Crystal & Symmetry & Method & Volume [Å³/atom] \\
\hline
intermetallic ZrPd$_6$Tl & P4/mmm & DFT-r2SCAN & 16 \\